Computed values

C14H12N2NiO4 (space group P21/c); r2SCAN+SOC; energy separation of the spin-split valence bands 0.00 meV; valence-band spin-splitting strength αv 0.00 eV Å; spin splitting ΔCB 0.00 meV; conduction-band spin-splitting coefficient α 0.00 eV Å
Mo2Tl3LiO8 (space group P63mc); r2SCAN+SOC; energy separation of the spin-split valence bands 0.00 meV; spin splitting ΔCB 92 meV
FrSH (space group I4/m); r2SCAN+SOC; energy separation of the spin-split valence bands 0.00 meV; valence-band spin-splitting strength αv 0.00 eV Å; spin splitting ΔCB 0.00 meV; conduction-band spin-splitting coefficient α 0.00 eV Å
PdCsPS4 (space group I4/mcm); r2SCAN+SOC; energy separation of the spin-split valence bands 0.00 meV; valence-band spin-splitting strength αv 0.00 eV Å; spin splitting ΔCB 0.00 meV; conduction-band spin-splitting coefficient α 0.00 eV Å
TeSeO4 (space group Pmmn); r2SCAN+SOC; energy separation of the spin-split valence bands 0.00 meV; valence-band spin-splitting strength αv 0.00 eV Å; spin splitting ΔCB 0.00 meV; conduction-band spin-splitting coefficient α 0.00 eV Å
Ba8In8O19 (space group Cm); r2SCAN+SOC; energy separation of the spin-split valence bands 2 meV; spin splitting ΔCB 0.00 meV
TaLaRa2O6 (space group C2/m); r2SCAN+SOC; energy separation of the spin-split valence bands 0.00 meV; valence-band spin-splitting strength αv 0.00 eV Å; spin splitting ΔCB 0.00 meV; conduction-band spin-splitting coefficient α 0.00 eV Å
AlLuCO (space group P63mc); r2SCAN+SOC; energy separation of the spin-split valence bands 0.00 meV; valence-band spin-splitting strength αv 0.09 eV Å; spin splitting ΔCB 0.00 meV; conduction-band spin-splitting coefficient α 0.10 eV Å